When a neutral vacant P site (site 1 of 6) in In3Al5P6Sb2 (space group #8) (simulation box of 48 atoms) is calculated with MS1, the density of states within about 0.4 eV of the Fermi energy is 0.087 states/eV per atom.
When a neutral vacant N site (next to 2 Hf and 4 Zr) in Hf2Zr2N3 (space group #2) (simulation box of 28 atoms) is calculated with DFT (r2SCAN), the average outward displacement of the defect's nearest neighbors is 0.029 Å and the maximum host-atom displacement Δr_max is 0.047 Å.
When SrCo2Ga3 (space group Cmcm) is calculated with DFT (r2SCAN), the unit-cell edge length a is 10.12 Å, the cell parameter along the b axis is 7.612 Å and the unit-cell edge length c is 5.229 Å.
When Sc2SnO2 (space group #139) is calculated with DFT-LDA, the elastic stiffness c33 is 128.4 GPa, the elastic stiffness c44 is 14.93 GPa and the Poisson's ratio (Voigt–Reuss–Hill average) is 0.318.
When a Ba4Mg5Y(110) slab (space group #123) (8.7 Å thick) is calculated with DFT (r2SCAN), the electron work function is 2.66 eV.
When a Pt4Cu3Sn(100) slab (space group #139) (4.0 Å thick) is calculated with hybrid DFT (HSE06) (remark: doubtful: it includes the strain energy of another functional's geometry), the surface energy σ is 1.66 J m-2.
We ran PET-MAD-S 1.6 (machine-learned potential) on Y4InSe2S (space group #139) and found that its θD from elastic constants is 285.3 K.
We ran hybrid DFT (HSE06) on Zr2ZnIn (space group #139) (remark: doubtful: it includes the strain energy of another functional's geometry) and found that its formation energy from the elements is -0.32 eV per atom.